| Formula | System | Functional | Remark | Total ionization cross section at an incident electron energy of 50 eV [Å²] | Total ionization cross section at an incident electron energy of 70 eV [Å²] | Total ionization cross section at an incident electron energy of 100 eV [Å²] | Total ionization cross section at an incident electron energy of 200 eV [Å²] | Total ionization cross section at an incident electron energy of 500 eV [Å²] | Total ionization cross section at an incident electron energy of 1000 eV [Å²] |
|---|---|---|---|---|---|---|---|---|---|
| gaseous Mo(cod)(CO)2 | name: dicarbonyl(1,5-cyclooctadiene)molybdenum | binary-encounter-Bethe (BEB) theory on G0W0 levels//ωB97X-D3(BJ) | not checked against measurements | 33.6 | 35.4 | 34.3 | 27.3 | 16.0 | 9.74 |
| gaseous Rh(PF3)4 | name: tetrakis(trifluorophosphine)rhodium | binary-encounter-Bethe (BEB) theory on G0W0 levels//ωB97X-D3(BJ) | not checked against measurements | 23.9 | 27.6 | 29.1 | 26.1 | 17.0 | 10.7 |
| gaseous Mg(NEtMe)2 | name: bis(ethylmethylamido)magnesium | binary-encounter-Bethe (BEB) theory on G0W0 levels//ωB97X-D3(BJ) | not checked against measurements | 25.5 | 26.6 | 25.6 | 20.0 | 11.6 | 6.96 |
| gaseous Y(NEtMe)2(OH) | name: bis(ethylmethylamido)(hydroxo)yttrium | binary-encounter-Bethe (BEB) theory on G0W0 levels//ωB97X-D3(BJ) | not checked against measurements | 29.5 | 31.1 | 30.2 | 23.9 | 14.0 | 8.48 |